Simulation summary

Calculations on C hopping between interstitial positions in pentatitanium trisilicide (space group P63/mcm) (in the slowest direction, within the (001) plane) with RPBE + harmonic transition-state theory on rescaled r²SCAN geometries and vibrations (remark: not checked against measurements; a lower path may have been missed) yield a log10 diffusivity (m²/s, T = 100 °C) of -53.9, a log10 diffusivity (m²/s, T = 400 °C) of -32.3, a log10 diffusivity (m²/s, T = 800 °C) of -22.3, an activation energy for diffusion from the Arrhenius slope at 400 °C of 3.59 eV and a base-10 logarithm of the Arrhenius prefactor for diffusion in m²/s at 400 °C of -5.4. Calculations on the surface reaction SiH4_ad → SiH3_ad + H_ad on Si-terminated Mo3Si(110) in the presence of 7.4 coadsorbed Br per nm² (1.35 nm² cell) with optB88-vdW//rev-vdW-DF2 (remark: the same calculation in rev-vdW-DF2 missed its lab check on clean surfaces' barriers; the layer rearranges into a higher form than its reference, and a lower one may exist; an adsorbed state may be short-lived) yield a reverse reaction barrier with respect to separately adsorbed products of 0.30 eV. Calculations on a Pt-on-Ga substitution in zinc blende gallium monophosphide (space group F-43m) with r²SCAN with HSE06 band edges yield a highest stable charge state of 1 e. Calculations on a Zn atom (bonded to 4 O; to 3 O without the defect; 3.58 Å from the defect) at an O vacancy holding one H (charge -1; as H on metal; the missing O was bonded to 2 Ga and 1 Zn; nearest metals Ga at 1.2 Å, Ga at 1.7 Å, Zn at 2.7 Å, Ga at 3.5 Å and Zn at 3.6 Å) in amorphous gallium zinc oxide with an atomic Ga:Zn ratio of 1:1 with r2SCAN (remark: not checked against measurements; a learned potential made the glass; metals trap two of the electrons; without the cell's charged background, about 0.2 eV higher per unit of positive charge; with the core hole its sign may differ) yield a Zn 1s XPS binding energy shift (initial-state approximation) referenced to the mean of all Zn sites in the defect-free film of 0.19 eV and a Zn 1s binding energy shift in the initial-state approximation, relative to the same atom without the defect of -0.51 eV. With harmonic transition-state theory on r²SCAN+rVV10//rev-vdW-DF2, we obtain for the step Mo((CH3)3CN)2(N(CH3)2)2* ⟶ Mo((CH3)3CN)(N(CH3)2)2* + (CH3)3CN* over Mo(110) bearing 5.7 × 10¹⁴ CH3 cm⁻² (1.75 nm² cell) (remark: the same calculation in rev-vdW-DF2 missed its lab check on clean surfaces' barriers; getting through the layer probably has a higher barrier; may be too fast, as any rise to the separated fragments isn't counted) a log10 of the rate constant of the forward reaction in s⁻¹ at 200 °C of 1.1, a log10 of the rate constant of the forward reaction in s⁻¹ at 300 °C of 2.0, a log10 of the rate constant of the forward reaction in s⁻¹ at 400 °C of 2.6 and a log10 of the probability of reaction per impinging gas molecule at 300 °C, provided the layer does not block it of -8.8. With PBEsol ΔSCF on HSE06 geometries, we obtain for a Ga atom (bonded to 4 O at 1.80 to 2.01 Å and 1 F at 2.04 Å; bonded to the added F; 5.3 Å into the amorphous InGaZnO4 from the interface) at an O vacancy with added F (charge +1; 6.3 Å into the amorphous InGaZnO4 from the interface) in a stack of amorphous InGaZnO4 capped with amorphous Al2O3 (remark: atoms' shifts narrowly missed their lab check; one small model of the interface) an E_B − ⟨E_B⟩ for Ga 2p (average taken inside the amorphous InGaZnO4 without the defect) of 0.41 eV, a Ga 2p initial-state shift with respect to the average binding energy in the interior of the amorphous InGaZnO4 without the defect of 0.36 eV and a core-hole relaxation contribution to the Ga 2p chemical shift vs. the defect-free a-InGaZnO4 interior average of 0.05 eV. Calculations on NH3(a) → NH2(a) + H(a) on the Ru(0001) surface with a preadsorbed fluorine density of 11.8 atoms/nm² (1.02 nm² cell) with harmonic transition-state theory on r²SCAN+rVV10//rev-vdW-DF2 (remark: the same calculation in rev-vdW-DF2 missed its lab check on clean surfaces' barriers; the barrier may be too high, as the path starts above the reactants' lowest state) yield a log10 of the rate constant of the forward reaction in s⁻¹ at 200 °C of -11.7, a log10 of the rate constant of the forward reaction in s⁻¹ at 300 °C of -7.5, a log10 of the rate constant of the forward reaction in s⁻¹ at 400 °C of -4.5, a log10 of the site-normalized backward rate constant in s⁻¹ at unit coverages, 300 °C of 6.4 and a log10 of the probability of reaction per impinging gas molecule at 300 °C, provided the layer does not block it of -5.5. Calculations on a Pd-on-Al substitution in Al3N4Y (space group Cm) (an ordered alloy, on the 2a site with 4 N neighbours at a mean 1.95 Å) with r2SCAN (remark: the spin is unsure) yield a number of unpaired spins in charge state +3 of 0.0, a number of unpaired spins in charge state +2 of 1, a number of unpaired spins in charge state 0 of 1, a number of unpaired spins in charge state -2 of 1, a number of unpaired spins in charge state -3 of 0.0 and a μ_Pd in the PAW sphere at defect charge state q = +2 of 0.20 μ_B.